Calculated properties

According to DFT-r2SCAN, Ti2Rh [I4/mmm] has an imaginary part of the interband dielectric function at 3 eV of 15 and an imaginary part of the interband dielectric function at 5 eV of 10.